Computed values

1. rhombohedral LiNbO₃ (space group R3c), La at the Li position (LaLi): DD-RSH-CAM (remark: less sure for a partly filled d or f shell; the carriers may be the host's own; a charge may not be stable) transition level above valence band (+3/+2) 1.67 eV, transition level below conduction band (+3/+2) 4.63 eV
2. IrO2 (space group P42/mnm), (001) top surface, current in that plane and perpendicular to [100], single crystal with fully diffuse surfaces: r2SCAN + a Boltzmann size-effect model (remark: not checked against measurements; its bulk resistivity comes from a calculation that missed its lab check) thin-film resistivity at 295 K (5 nm thick) 14.4 μΩ cm, thin-film resistivity at 295 K (10 nm thick) 10.8 μΩ cm, thin-film resistivity at 295 K (20 nm thick) 8.87 μΩ cm
3. β-Si3N4 (space group P63/m), interstitial Al: hybrid DFT (HSE06) distance from the Al atom to its nearest neighbour, N (charge +3) 2.25 Å, distance from the Al atom to its nearest neighbour, N (charge +2) 2.13 Å, distance from the Al atom to its nearest neighbour, N (charge +1) 1.74 Å, distance from the Al atom to its nearest neighbour, N (charge -3) 1.84 Å, distance from the Al atom to its nearest neighbour, N (charge -4) 1.84 Å, distance from the Al atom to its nearest neighbour, N (charge -5) 1.88 Å
4. V_O defect in amorphous Ga-Zn oxide, Ga/Zn = 1/2, structure 7, 156 atoms per cell: HSE06 (relaxed in HSE06) + transition-state theory with r2SCAN prefactors (remark: a learned potential made the glass; not checked against measurements; corrected for the glass's own relaxation) log10 of the defect's diffusivity in cm²/s (charge +2, at 100 °C) -20.4, log10 of the defect's diffusivity in cm²/s (charge +2, at 200 °C) -16.1, log10 of the defect's diffusivity in cm²/s (charge +2, at 300 °C) -13.4, log10 of the defect's diffusivity in cm²/s (charge +2, at 400 °C) -11.5
5. fluorinated (1̄11)-oriented slab of monoclinic HfO₂ with 18.3 × 10¹⁴ fluorine atoms per cm², ligand transfer F* + Hhfac → hfac* + HF, which hands hfac to a top Hf atom (originally bonded to 5 F and 3 O), 1.31 nm² surface cell: transition-state theory on rev-vdW-DF2//r2SCAN+rVV10 (remark: r2SCAN+rVV10 missed its lab check on barriers; the barrier may be largely the molecule's release from another site; the starting site has a lower form; the surface is metastable, as it has a lower form) log10 of the rate of crossing the barrier in s⁻¹ (from the gas at 1 Torr, per free site, 150 °C) -9.0, log10 of the rate of crossing the barrier in s⁻¹ (from the gas at 1 Torr, per free site, 250 °C) -7.5, log10 of the rate of crossing the barrier in s⁻¹ (from the gas at 1 Torr, per free site, 350 °C) -6.5, log10 of the rate constant of crossing the barrier in s⁻¹ (from the adsorbed state, 150 °C) -0.8, log10 of the rate constant of crossing the barrier in s⁻¹ (from the adsorbed state, 250 °C) 1.8, log10 of the rate constant of crossing the barrier in s⁻¹ (from the adsorbed state, 350 °C) 3.5
6. a-InGaZnO₄ (cooling rate 270 K/ps), O atom (bonded to 1 In and 3 Zn; 2.71 Å from the defect) at an O vacancy holding two H (charge 0; as two H on metals; the missing O was bonded to 2 In, 1 Ga and 1 Zn; nearest metals Ga at 1.8 Å, In at 2.2 Å, In at 2.3 Å, Zn at 2.3 Å and In at 3.6 Å): HSE06 on r2SCAN geometries (remark: such values missed their lab check; a learned potential made the glass) quadrupole coupling C_Q of ¹⁷O 3.10 MHz
7. Mo(321) surface (space group Im3̄m): optB88-vdW//rev-vdW-DF2 (remark: not checked against measurements) surface energy 3.13 J/m² [expt.: Mo (bcc, Im-3m): mean surface energy 2.2 J/m²]
8. WO₂F on W(110): r2SCAN+rVV10//rev-vdW-DF2 (remark: the same calculation in rev-vdW-DF2 missed its lab check on binding energies) harmonic free energy of adsorption at 10 Pa (200 °C) -4.21 eV, harmonic free energy of adsorption at 10 Pa (300 °C) -3.91 eV, harmonic free energy of adsorption at 10 Pa (400 °C) -3.62 eV
9. methylated amorphous SiO2 (a model of SiOCH), with 2.8 Si-CH3 and 1.4 OH per nm², reaction CoCp(CO)2 → Co(C5H5)(CO)* + CO (CoCp(CO)2 = dicarbonyl(cyclopentadienyl)cobalt), 1.45 nm² cell, gas at 10 Pa: transition-state theory on rev-vdW-DF2//r2SCAN+rVV10 (remark: this method missed its lab check on sticking probabilities; one patch of a glass that a learned potential made; the slab may have a lower form; with estimated vibrations) log10 of the net rate per site in s⁻¹, ignoring competing reactions (150 °C) -18.7, log10 of the net rate per site in s⁻¹, ignoring competing reactions (250 °C) -14.8, log10 of the net rate per site in s⁻¹, ignoring competing reactions (350 °C) -12.2, log10 of the net rate per site in s⁻¹, ignoring competing reactions (450 °C) -10.4
10. anatase TiO2 with 1 Al for Ti and 1 Ta for Ti in 16 formula units, lowest arrangement found, stress-free: r2SCAN+rVV10 (remark: this method missed its lab check; these methods wrongly put other TiO2 phases below rutile) energy relative to the rutile phase 12.4 meV per formula unit
11. Cr–O bond cleavage on electron attachment to gas-phase CrO giving O⁻ and neutral Cr: CCSD(T)//ωB97X-D3(BJ) (remark: not checked against measurements; some of this molecule's thresholds have a large triples correction) thermochemical threshold energy at 0 K 3.19 eV
12. TaI₅/Si₂Cl₆/H₂ thermal ALD of TaSi₂ (dosed in that order) on Si-terminated TaSi₂(101̄2), doses: 10 Pa for 2 s then 100 Pa for 10 s then 100 Pa for 10 s, with 5 s purges: a mean-field microkinetic model on optB88-vdW//rev-vdW-DF2 (worse than guessing on published processes) (remark: this model missed its lab check; growth from the precursor alone may be false; etching; that may be false, as this functional puts deposition too far uphill) net Si growth per cycle (300 °C) -0.82 atoms/nm², net Ta growth per cycle (300 °C) -0.41 atoms/nm²
13. Si (space group Fd3̄m), decohesion at a (111) layer of bismuth atoms substituting for silicon, 1.95 Bi atoms/nm² (1 per 4 primitive surface cells), charge-neutral supercell, cleaved between atomic layers 2.36 Å apart: r2SCAN+rVV10 on r2SCAN geometries (remark: not checked against measurements) change in the rigid work of separation per Bi atom (from the pure crystal's) -1.74 eV, peak traction (in rigid separation, estimated at r2SCAN's peak opening) 19.2 GPa, relative change in the peak traction (from the pure crystal's, estimated at r2SCAN's peak opening) -15.5 %
14. bare anatase TiO2(101), reaction Ti(acac)* + Hacac(g) → Ti(acac)2* + H* (on O) at a top Ti atom (originally bonded to 5 O), 1.55 nm² cell: r2SCAN+rVV10 (remark: not checked against measurements; a state may be metastable) reaction energy of the ligand's uptake -1.06 eV
15. the aqueous cleavage of the Si-O bond of Si(OSiH3)3-OH (a cluster model of SiO2) by two HF, 3 further explicit waters, etchant at 1 mol/L, its parts already together, associative path: PBE0-D3(BJ)/SMD//B3LYP-D4 (remark: this method missed its lab check) Gibbs energy barrier at 25 °C (largest rise from the reactants or any minimum reached first) 70.7 kJ/mol, log10 of the Eyring rate per bond in s⁻¹ (25 °C, 1 mol/L of preassociated etchant) 0.4
16. 2H-MoTe₂ (P63/mmc) substitutionally doped with tantalum to 4.1×10²⁰ cm⁻³ (3.12% of the molybdenum sites), ordered uncharged dopants in a bulk layered crystal, r2SCAN+rVV10-optimized lattice of the undoped material, spin-orbit effects ignored: LAK on r2SCAN+rVV10 geometries (remark: not checked against measurements) dopant scattering potential for holes (rms matrix element times cell volume, between states 0.89 Å⁻¹ apart and 0.13 eV from the band edge) 47 eV Å³